First-principles data

formula & space group & method & calculated band gap E$_g$ [eV] \\
\hline
BaAu2O2 & I41/amd & HSE & 2.69 \\